First-principles data

[HSE03] Sc3As2S (Immm), (010) surface, 5.3 Å film (remark: doubtful): vacuum work function = 3.39 eV
[HSE12] Sc4Zn3Al (R-3m), (11-20) surface, 7.0 Å film: vacuum work function = 4.04 eV